Calculated properties

Within r2SCAN+rVV10, the etch step NF3(g) → F (on 3 Cu) + NF2 (on 1 Cu) (NF3 breaking its N-F bond) on Cu(111) at zero adsorbate coverage (periodic surface cell, 0.88 nm² in area) (remark: not checked against measurements) is found to have an adsorption energy E_ads prior to reaction, with negative values for exothermic adsorption of -0.23 eV and a reaction energy from the separated reactants to the product of -2.16 eV. The reaction O-AlCl2* + H2O → O-AlCl(OH)* + HCl (co-reactant's ligand exchange; following O-H* + AlCl3 → O-AlCl2* + HCl; the grafted Al is bonded to one O and two OH of the surface) on hydroxyl-covered α-Al2O3(0001) surface bearing 15.3 bridging OH groups nm⁻² (slab model with a 1.37 nm² lateral cell) was studied in rev-vdW-DF2//r2SCAN+rVV10 (remark: not checked against measurements), where its E_ads of the unreacted molecule (negative = bound) equals -0.67 eV and its overall reaction energy, from separated reactants to separated products equals 0.21 eV. Within HSE06-D3(BJ)//r2SCAN+rVV10 with a CCSD(T) cluster correction, the etch step (*O)3Si(OSi(CH3)3) + HF(g) → (*O)3SiF + Si(CH3)3(OH)(g) (HF replacing OSi(CH3)3) on amorphous SiO2 with 2.1 OSiMe3 and 2.1 OH per nm² (at the Si that starts bonded to O at 1.59, O at 1.61, O at 1.65 and O at 1.65 Å, whose 1.59 Å bond breaks, 1.45 nm² cell) (remark: not checked against measurements; one patch of a glass that a learned potential made; one site of one small amorphous model) is found to have an adsorption energy ΔE_ads of the unreacted species (more negative = more strongly bound) of -0.39 eV, an energy of the separated products relative to the separated reactants of 0.25 eV, an E(adsorbed products) − E(separated reactants) of -0.35 eV and an E_des of the gaseous product of 0.60 eV. The etch step (*Si)3SiCl + H2O(g) → (*Si)2SiCl(OH) + *SiH (H2O breaking the Si-Si back bond) on H-terminated Si(111) (one H per surface Si atom) (simulation box with 1.15 nm² in-plane area) was studied in HSE06-D3(BJ)//r2SCAN+rVV10 with a CCSD(T) cluster correction (remark: not checked against measurements), where its adsorption energy ΔE_ads of the unreacted species (more negative = more strongly bound) equals -0.14 eV and its reaction energy from separated reactants to product equals 0.15 eV. The etch step (*N)2(*NH)Si(NH2) + HF(g) → (*N)2SiF(NH2)···*NH2 (HF adding across the Si-N back bond (to *NH)) on β-Si3N4(0001) surface with 6.0 NH2 and 6.0 NH groups per nm² (periodic surface cell, 1.50 nm² in area) was studied in ωB97M-V//r2SCAN+rVV10 with a CCSD(T) cluster correction (remark: not checked against measurements), where its adsorption energy E_ads prior to reaction, with negative values for exothermic adsorption equals -0.63 eV and its reaction energy from the separated reactants to the product equals 0.38 eV. The ligand transfer F* + Hacac → acac* + HF, which hands acac to the added Zr atom (originally bonded to 6 F) on β-ZrF4(100) with one added ZrF4 unit (periodic surface cell, 1.54 nm² in area) was studied in RPBE//r2SCAN+rVV10 (remark: not checked against measurements), where its adsorption energy E_ads prior to reaction, with negative values for exothermic adsorption equals 0.21 eV and its reaction energy with the surface in its lowest-energy configuration found, separated reactants to separated products equals -0.10 eV. The reaction H(g) + F* → HF(g) (abstraction by a radical) at a surface C atom on otherwise H-terminated 4H-SiC(000-1) (next to one H-capped C atom, supercell area 0.98 nm²) was studied in HSE06-D3(BJ)//r2SCAN+rVV10 with a ωB97M-V cluster correction (remark: not checked against measurements), where its binding energy of the reactant to the surface (negative if bound) equals -0.01 eV, its energy of the separated products relative to the separated reactants equals -1.57 eV, its ΔE_rxn from separated reactants to products still adsorbed on the surface equals -1.93 eV and its energy required to desorb the gaseous product equals 0.37 eV. Within HSE06-D3(BJ)//r2SCAN+rVV10 with a ωB97M-V cluster correction, the reaction GeCl2(g) → GeCl2* (addition to dangling bonds; the Ge atom bridges the two sites) at two bonded surface atoms (bare Ge and bare Ge) on otherwise H-covered Si(110) (1.25 nm² cell) (remark: not checked against measurements; one of the step's bonds has already formed) is found to have an E_ads of the unreacted molecule (negative = bound) of -0.80 eV. Within rev-vdW-DF2//r2SCAN+rVV10, the etch step (*Ge)2GeF2 + H2O(g) → (*Ge)GeF2(OH) + *GeH (H2O breaking the Ge-Ge back bond; once the site has reacted with 1 HF) on Ge(100)-(2×1):H with one H per dimer atom (simulation box with 1.28 nm² in-plane area) (remark: not checked against measurements) is found to have an adsorption energy ΔE_ads of the unreacted species (more negative = more strongly bound) of -0.33 eV and a reaction energy from separated reactants to product of 0.29 eV. Within ωB97M-V//r2SCAN+rVV10, the reaction SiH4(g) → SiH3* + H* (dissociative adsorption; SiH3 goes to the N atom and H to the Al atom) at two bonded surface atoms (bare Al and bare N) on bare AlN(11-20) (slab model with a 1.07 nm² lateral cell) (remark: not checked against measurements) is found to have an E_ads of the unreacted molecule (negative = bound) of -0.77 eV and a reaction energy relative to the separated reactants of -1.78 eV. The reaction GeH4(g) → GeH3* + H* (dissociative adsorption; GeH3 goes to the Ge atom and H to the Ga atom) at the two atoms of one dimer (bare Ge and bare Ga) on clean Ge(001)-2×1 (2.56 nm² cell) was studied in RPBE//r2SCAN+rVV10 (remark: not checked against measurements), where its E_ads of the unreacted molecule (negative = bound) equals 0.12 eV and its reaction energy relative to the separated reactants equals -0.48 eV. Within RPBE//r2SCAN+rVV10, the reaction NH3(g) + CH3* → NH2* + CH4(g) (exchange with a surface group; the molecule's H atom bonds to the surface group's C atom, and the rest of the molecule stays on the surface) at a surface In atom next to Ga on H-precovered GaN(0001), reaction site excepted (H coverage of 3/4 monolayer, adjacent Ga-H group, surface supercell of 1.05 nm²) (remark: not checked against measurements) is found to have an E_ads of the unreacted molecule (negative = bound) of -1.08 eV, an overall reaction energy, from separated reactants to separated products of -0.65 eV, a reaction energy to the adsorbed product state, referenced to the separated reactants, before desorption of -0.45 eV and a ΔE_des of the gaseous product of -0.20 eV. The reaction H2O → OH* + H* (dissociative adsorption) on (2×2)-O/Ru(0001) with 1/4 ML of O at hcp sites (slab model with a 1.01 nm² lateral cell) was studied in RPBE//r2SCAN+rVV10 (remark: not checked against measurements), where its E_ads of the unreacted molecule (negative = bound) equals -0.34 eV, its reaction energy relative to the separated reactants equals 0.43 eV and its reaction energy relative to the separated reactants, product at the best site found equals 0.16 eV. The reaction In(CH3)3(g) → In(CH3)2* + CH3* (dissociative adsorption; In(CH3)2 goes to the As atom and CH3 to the Ga atom) at two bonded surface atoms (bare Ga and bare As) on adsorbate-free GaAs(111)A in its (2×2) phase (slab model with a 1.66 nm² lateral cell) was studied in rev-vdW-DF2//r2SCAN+rVV10 (remark: not checked against measurements), where its E_ads of the unreacted molecule (negative = bound) equals -0.61 eV and its reaction energy relative to the separated reactants equals -1.26 eV. The reaction SiH4(g) → SiH3* + H* (dissociative adsorption; SiH3 goes to the Sn atom and H to the Ge atom) at neighbouring atoms of two dimers in one row (bare Ge and bare Sn) on bare germanium (001) wafer surface, 2×1 reconstructed (slab model with a 2.56 nm² lateral cell) was studied in HSE06-D3(BJ)//r2SCAN+rVV10 (remark: not checked against measurements), where its E_ads of the unreacted molecule (negative = bound) equals -0.48 eV and its reaction energy relative to the separated reactants equals -0.99 eV. Within r2SCAN+rVV10, the ligand transfer Cl* + Al(CH3)3 → CH3* + AlCl(CH3)2, which hands CH3 to a top Zn atom (originally bonded to 4 Cl) on delta-ZnCl2 (100) (periodic surface cell, 1.82 nm² in area) (remark: not checked against measurements) is found to have an adsorption energy E_ads prior to reaction, with negative values for exothermic adsorption of -0.49 eV, a net reaction energy including product desorption, relative to the separated reactants of 0.45 eV, a reaction energy to the adsorbed products, referenced to the separated reactants, excluding desorption of -0.14 eV, an energy change on desorption of the gaseous product of 0.59 eV and a reaction energy with the surface in its lowest-energy configuration found, separated reactants to separated products of 0.24 eV. The etch step *ZrF + HF(g) → *ZrF-F + H (on 1 O) (HF splitting its H-F bond; once the site has reacted with 1 HF) on bare monoclinic ZrO2(-111) (1.33 nm² cell) was studied in r2SCAN+rVV10 (remark: not checked against measurements), where its adsorption energy E_ads prior to reaction, with negative values for exothermic adsorption equals -1.24 eV and its reaction energy from the separated reactants to the product equals -1.56 eV. The reaction OH* + CF3COOH → O2CCF3* + H2O (surface group's replacement) on hydroxylated β-Ga2O3(010), with 5.8 terminal OH and 5.8 bridging OH per nm² (1.37 nm² cell) was studied in ωB97M-V//r2SCAN+rVV10 (remark: not checked against measurements), where its E_ads of the unreacted molecule (negative = bound) equals -0.97 eV, its overall reaction energy, from separated reactants to separated products equals -0.62 eV, its ΔE_rxn from the separated reactants to the separated products, at the most favourable site found equals -0.70 eV, its reaction energy to the adsorbed product state, referenced to the separated reactants, before desorption equals -1.38 eV and its ΔE_des of the gaseous product equals 0.76 eV. Within HSE06-D3(BJ)//r2SCAN+rVV10, the ligand transfer F* + Al(CH3)3 → CH3* + AlF(CH3)2, which hands CH3 to a top Al atom (originally bonded to 5 F) on amorphous form of AlF3 (periodic surface cell, 1.39 nm² in area) (remark: not checked against measurements; one site of one small amorphous model) is found to have an adsorption energy E_ads prior to reaction, with negative values for exothermic adsorption of -1.05 eV, a net reaction energy including product desorption, relative to the separated reactants of -0.24 eV, a reaction energy to the adsorbed products, referenced to the separated reactants, excluding desorption of -1.48 eV and an energy change on desorption of the gaseous product of 1.24 eV. Within HSE06-D3(BJ)//r2SCAN+rVV10, the reaction O-H* + HfCl4 → O-HfCl3* + HCl (first ligand exchange) on hydroxylated m-HfO2(001) with 7.6 bridging OH groups per nm² (slab model with a 1.06 nm² lateral cell) (remark: not checked against measurements) is found to have an E_ads of the unreacted molecule (negative = bound) of -3.06 eV, an overall reaction energy, from separated reactants to separated products of -1.76 eV, a ΔE_rxn from the separated reactants to the separated products, at the most favourable site found of -2.28 eV, a reaction energy to the adsorbed product state, referenced to the separated reactants, before desorption of -2.24 eV and a ΔE_des of the gaseous product of 0.48 eV.